{"compound": "TiPtSe₃Te", "system": "two-dimensional (2D) nanosheet", "method": "GGA-PBE", "remark": "doubtful", "D(E) averaged from about 0.4 eV below to about 0.4 eV above EF [states/eV per atom]": 0.228}
{"compound": "Ru2RhPt", "space_group": "Pmm2", "system": "Au substituting for Ru (next to 2 Pt, 4 Rh and 6 Ru), 25% Au", "method": "GGA-PBEsol", "D(E) averaged from about 0.4 eV below to about 0.4 eV above EF [states/eV per atom]": 1.397}
{"compound": "Fe6Co4NiPd", "space_group": "I4/mmm", "method": "GGA-PBE", "calculated electronic band gap [eV]": 0.00}
{"compound": "tantalum titanium carbide (TaTi₄C₅)", "space_group": "R3̄m, #166", "system": "nitrogen substituting for carbon (NC) (site 2 of 3), doped with 20% nitrogen", "method": "GGA-PBEsol", "unit-cell edge length a [Å]": 3.055, "lattice parameter c [Å]": 37.29, "average distance from the impurity site to the 6 nearest atoms [Å]": 2.185, "change in average atomic volume [%]": -0.911}
{"compound": "scandium tantalum niobium oxide (Sc₂TaNbO₈)", "space_group": "C222, #21", "method": "r²SCAN", "remark": "doubtful", "electron band mass [m_e]": 0.52}
{"compound": "Ni-Zn-Sn compound NiZnSn₂", "system": "(101̄0)-oriented film, ~7 Å thick, outermost Sn replaced by Ge", "method": "GGA-PBEsol", "average nearest-neighbor distance [Å]": 2.447, "out-of-plane distance between the outermost atoms [Å]": 4.717, "dNN between a substituted site and the rest of the film [Å]": 2.375}
{"compound": "LaAuGe", "space_group": "P63mc", "system": "(11-20) surface, 9.0 Å film", "method": "MACE-MPA-0 (machine-learned potential)", "E_surf [J/m2]": 1.05}
{"compound": "calcium silver phosphide (CaAgP)", "space_group": "P6̄2m, #189", "system": "(101̄0) face, 12.2 Å thick film", "method": "GGA-PBE", "E_surf [J/m2]": 0.94}
{"compound": "AlB2-type yttrium diboride", "system": "ε_biaxial = -1%, strain plane (0001)", "method": "GGA-PBE", "D(E) averaged from about 0.4 eV below to about 0.4 eV above EF [states/eV per atom]": 0.352}
{"compound": "niobium chromium nitride (NbCrN₂)", "space_group": "P3m1, #156", "method": "r²SCAN", "magnetic moment [Bohr magnetons per atom]": 0.39}
{"compound": "Ga-Li compound Ga₃Li", "space_group": "R3̄m, #166", "system": "neutral gallium on the lithium site (GaLi), in-plane strain: -1.6% biaxial, plane: (111), cell size: 36 atoms, μ_Ga at the Ga-rich limit", "method": "PET-OMat-S (machine-learned potential)", "energy of formation [eV]": 0.49}
{"compound": "(0001) alpha-quartz silicon dioxide surface", "space_group": "P3₁21, #152", "system": "7.4 Å thick film", "observed": "bulk SiO2 (quartz, P3121): band gap = 9.0 eV (approximate)", "method": "HSE03", "calculated electronic band gap [eV]": 4.84}